Calculated properties

## Ni3Si (Pm-3m), Ta substitutional on Ni (TaNi), element-rich limits at μ_i = μ_i(pure element) or where a vacancy formation energy reaches zero, other compounds neglected
optB86b-vdW on r2SCAN geometries results
remark: not checked against measurements
Ta impurity formation energy in the Ni-rich limit, referenced to bulk Ta: 0.96 eV
Ta impurity formation energy in the Si-rich limit, referenced to bulk Ta: 0.36 eV

## Cu(100) (clean surface), surface Cu atom (bonded to 8 Cu, and to Si of the adsorbate; level with the adsorbate-free surface's top heavy atom) beside reacted SiCl4 (split into Cl3Si (on Cu) and Cl (on Cu)), 0.99 nm⁻² coverage
PBEsol ΔSCF on r2SCAN+rVV10 geometries results
remark: its lab check passed, but had no case like this; other products may be lower
Cu 2p3/2 core-level binding energy relative to E_F (calibrated against one experimental peak): 933.14 eV
Cu 2p3/2 binding energy shift relative to the substrate peak: 0.33 eV

## interstitial Ru in amorphous La2Hf2O7, charge state +3, averaged over the lowest-energy site in each cell
r2SCAN results
remark: a learned potential made the glass
net atomic charge of Ru from Bader analysis: 1.40 e
net spin moment: 3 μB

## amorphous ternary oxide containing gallium and zinc in a mole ratio of 5 to 1, Ga atom (with a share of the trapped electrons; neighbours O at 1.88, 1.95, 2.03 and 2.09 Å; nearest metal Ga at 2.41 Å; 2.56 Å from the defect) at interstitial H (charge -1; as a hydroxyl; nearest metals Ga at 2.4 Å, Ga at 2.6 Å, Ga at 2.7 Å, Zn at 3.0 Å and Ga at 3.2 Å)
LAK on r2SCAN geometries results
remark: such values missed their lab check; a learned potential made the glass; metals trap two of the electrons
C_Q(⁷¹Ga): -33.7 MHz
asymmetry parameter of the nuclear quadrupole interaction: 0.18

## amorphous In-Ga-Zn oxide (In:Ga:Zn = 2:3:1), O atom (bonded to 3 In and 1 Ga; 2.66 Å from the defect) at an O vacancy (charge +2; the missing O was bonded to 2 In and 2 Ga; nearest metals Ga at 2.4 Å, In at 2.5 Å, Ga at 2.6 Å, In at 2.9 Å and In at 3.6 Å)
r2SCAN results
remark: not checked against measurements; a learned potential made the glass; without the cell's charged background, about 0.2 eV higher per unit of positive charge; with the core hole its sign may differ
initial-state contribution to the O 1s binding energy shift from the average over O atoms in the defect-free film: 0.38 eV
initial-state O 1s core-level binding energy shift relative to the same atom in the defect-free structure: 0.42 eV

## glassy Ga2O3, one Ne atom, at one cell's bottleneck, in a ring of 5 Ga and 5 O atoms, centred 1.52 Å from the nearest atom of the undisturbed glass, closest contact Ne to O 2.22 Å, at the transition state
r2SCAN+rVV10 results
remark: a learned potential made the glass; bonds of the glass change
highest harmonic vibrational wavenumber of the guest in the rigid glass: 390 cm-1
ω_harm of the guest (2nd highest mode, fixed host): 320 cm-1

## bare (10-10) surface of GaN, ordered monolayer of the phosphonic acid C10H6F17O3P (R-PO(OH)2 → RPO3H* + H*, R = 1H,1H,2H,2H-perfluorodecyl, H* on a surface anion), coverage 2.03 molecules nm⁻², 1 per surface cell
rev-vdW-DF2 results
remark: this kind of calculation missed its lab check; such tilts were far too large; protons moved, so the layer isn't quite the equation's product
chain tilt angle from the surface normal: 63 deg

## hydroxylated monoclinic HfO2(-111), with 2.3 terminal OH and 2.3 bridging OH per nm², C atom (in C3NiO3; bonded to O and Ni, and to Hf of the surface) of the adsorbed product of the step Ni(CO)4 → Ni(CO)3* + CO, coverage 0.76 per nm²
PBEsol ΔSCF on r2SCAN+rVV10 geometries results
remark: its lab check passed, but had no case like this; the product may have lower forms; less sure, as electrons probably drifted into a level that the hole pulls down
BE(C 1s) relative to E_vac of the surface prior to adsorption (single-line experimental calibration): 292.31 eV

## the aqueous cleavage of the Al-N bond of Al(OH)2(H2O)-NH2 (a cluster model of AlN) by acid hydrolysis with H3O⁺, 3 further explicit waters, etchant at 1 mol/L, hydrolysis
LC-ωPBE-D3(BJ)/SMD//B3LYP-D4 results
remark: this method missed its lab check; the change with temperature is unreliable; the metal has fewer neighbors than in many solids, so may react far more easily than its film; the metal may hold too few waters; ωB97M-V's barriers on metals are below measured ones
common logarithm of the transition-state theory (TST) rate per bond per second in 1 molar etchant at 80 °C: 5.6
common logarithm of the transition-state theory (TST) rate per bond per second in 1 molar etchant at 160 °C: 5.1

## amorphous ternary oxide containing indium and zinc in a mole ratio of 5 to 1, O atom (bonded to 4 In; 2.66 Å from the defect) at an O vacancy (charge +2; the missing O was bonded to 4 In; nearest metals In at 2.4 Å, In at 2.4 Å, In at 2.5 Å, In at 2.6 Å and Zn at 3.7 Å)
LAK on r2SCAN geometries results
remark: such values missed their lab check; a learned potential made the glass
¹⁷O quadrupolar coupling constant C_Q: 2.07 MHz

## amorphous ternary oxide containing indium and gallium in a mole ratio of 1 to 5, O atom (bonded to 1 In and 2 Ga; 3.01 Å from the defect) (the lower in coupling of 2 such) at interstitial H (charge -1; as H on metal; nearest metals Ga at 1.5 Å, In at 2.5 Å, Ga at 2.8 Å, Ga at 2.9 Å and Ga at 3.2 Å)
r2SCAN results
remark: such values missed their lab check; a learned potential made the glass; usually not the lowest form at this charge
¹⁷O quadrupolar coupling constant C_Q: 5.28 MHz
asymmetry parameter of the nuclear quadrupole interaction: 0.59

## amorphous In-Ga-Zn oxide (In:Ga:Zn = 3:2:1), O atom (bonded to 1 In, 2 Ga and 1 Zn; 3.29 Å from the defect) at an O vacancy holding one H (charge +1; as H on metal; the missing O was bonded to 2 In, 1 Ga and 1 Zn; nearest metals In at 2.0 Å, In at 2.1 Å, Ga at 2.7 Å, Zn at 2.9 Å and Zn at 3.0 Å)
r2SCAN results
remark: such values missed their lab check; a learned potential made the glass
¹⁷O quadrupolar coupling constant C_Q: 1.78 MHz
asymmetry parameter of the nuclear quadrupole interaction: 0.33